Calculated properties

With DFT-r2SCAN, we obtain for Au incorporated on the Ge sublattice (Au$_{Ge}$) in Ge1 Si3 [P$\bar{4}$m2] (an ordered alloy) a d$_{min}$(Au–Si), q = 0 of 2.40 angstrom and a gold displacement from the lattice site in the 0 charge state of 0.02 angstrom.